{"formula": "ZrFe6Ge4 (0001)", "sg": "R-3m, #166", "case": "13.1 Å thin film", "xc": "LDA", "remark": "not the ground state", "magnetization M [μ_B/atom]": 1.4}
{"formula": "WMnRh6", "sg": "P4/mmm", "xc": "r2SCAN", "magnetization M [μ_B/atom]": 0.5}
{"formula": "TaLaGe", "case": "(100) surface slab, ca. 8 Å thick, in the ordered crystal's own setting, outermost La sites occupied by Ce", "xc": "HSE06", "magnetization M [μ_B/atom]": 0.2}
{"formula": "FrK2CrO4", "sg": "I-42m", "case": "(100) surface, 9.6 Å film", "xc": "r2SCAN", "magnetization M [μ_B/atom]": 0.1}
{"formula": "Co2GaGe", "sg": "Fm-3m", "case": "(110) surface, 4.0 Å film", "xc": "r2SCAN", "remark": "doubtful", "magnetization M [μ_B/atom]": 0.6}
{"formula": "Fe5Co2Rh", "sg": "I4/mmm", "xc": "PBEsol", "magnetization M [μ_B/atom]": 2.2}
{"formula": "BaLaNiRuO6", "sg": "I-4", "case": "(100) surface, 5.5 Å film", "xc": "r2SCAN", "remark": "doubtful: the run may have ended in a false, metastable or unconverged electronic or spin state", "magnetization M [μ_B/atom]": 0.3}
{"formula": "VSe2", "sg": "P63/mmc, #194", "xc": "rVV10", "magnetization M [μ_B/atom]": 0.3}
{"formula": "orthorhombic FeB4 (001)", "case": "9.0 Å thin film", "xc": "PBEsol", "magnetization M [μ_B/atom]": 0.1}
{"formula": "LiUN2", "sg": "I41/amd", "xc": "PBEsol+SOC", "magnetization M [μ_B/atom]": 0.2}
{"formula": "SnNiMn (110)", "sg": "F-43m, #216", "case": "10.2 Å thin film", "xc": "r2SCAN", "magnetization M [μ_B/atom]": 1.4}
{"formula": "U2BiN2", "sg": "I4/mmm", "case": "(101) surface, 7.4 Å film", "xc": "PBEsol", "magnetization M [μ_B/atom]": 0.6}
{"formula": "NiNbO4", "sg": "C2/m", "case": "(001) surface, 6.1 Å film", "xc": "r2SCAN", "magnetization M [μ_B/atom]": 0.2}
{"formula": "CuCo8 (001)", "sg": "I4/mmm, #139", "case": "5.2 Å thin film", "xc": "r2SCAN", "magnetization M [μ_B/atom]": 1.7}
{"formula": "VNbRb2O2I8", "sg": "P-1, #2", "xc": "HSE06+D3(BJ)", "magnetization M [μ_B/atom]": 0.1}
{"formula": "Nb3Fe", "sg": "P4/mmm", "xc": "PBEsol", "magnetization M [μ_B/atom]": 0.0}
{"formula": "CoCaF4", "sg": "I41/a, #88", "xc": "r2SCAN+rVV10", "magnetization M [μ_B/atom]": 0.5}
{"formula": "NiFe4", "case": "(10-11) surface slab, parent-cubic {733} orientation, thickness of about 8 Å, with replacement of the outermost iron by manganese", "xc": "PBEsol", "magnetization M [μ_B/atom]": 2.2}
{"formula": "CrPdP", "case": "(10-10) film, about 11 Å thick, with Mn for the outermost Cr", "xc": "HSE06", "magnetization M [μ_B/atom]": 1.2}
{"formula": "Ni2MgCa2O6", "sg": "Amm2, #38", "xc": "BEEF-vdW", "magnetization M [μ_B/atom]": 0.2}
{"formula": "CeBr3", "sg": "P63/m", "case": "(10-10) surface, 13.8 Å film", "xc": "PBEsol", "magnetization M [μ_B/atom]": 0.2}
{"formula": "FeCo2Pd2", "sg": "Cm", "xc": "r2SCAN", "magnetization M [μ_B/atom]": 1.5}
{"formula": "Zr2Ge", "case": "(100) surface slab, thickness ~10 Å, Ti replacing the outermost Zr atoms", "xc": "PBEsol", "magnetization M [μ_B/atom]": 0.1}
{"formula": "Pd8MnV2 (001)", "sg": "C2/m, #12", "case": "11.7 Å thin film", "xc": "r2SCAN+rVV10", "magnetization M [μ_B/atom]": 0.8}
{"formula": "AgNiPt2", "case": "(11-20) surface slab, slab thickness of about 8 Å", "xc": "PBEsol", "magnetization M [μ_B/atom]": 0.3}
{"formula": "RhFeBaAs2 (100)", "sg": "I-4m2, #119", "case": "6.0 Å thin film", "xc": "mTASK", "magnetization M [μ_B/atom]": 0.5}
{"formula": "FeYO3 orthoferrite", "xc": "TM", "magnetization M [μ_B/atom]": 0.2}
{"formula": "rock-salt PuSb (001)", "case": "6.2 Å thin film", "xc": "HSE06", "magnetization M [μ_B/atom]": 2.5}
{"formula": "AlGaInMn3", "sg": "Pm, #6", "xc": "BEEF-vdW", "magnetization M [μ_B/atom]": 1.4}
{"formula": "Ni3Pd (11-20)", "sg": "R-3m, #166", "case": "3.9 Å thin film", "xc": "PBEsol", "magnetization M [μ_B/atom]": 0.7}
{"formula": "HfFe2Si2 (010)", "sg": "Pbcm, #57", "case": "3.5 Å thin film", "xc": "PBEsol+SOC", "magnetization M [μ_B/atom]": 0.2}
{"formula": "DyCuOSe", "sg": "P4/nmm", "xc": "TASK", "remark": "not the ground state", "magnetization M [μ_B/atom]": 1.2}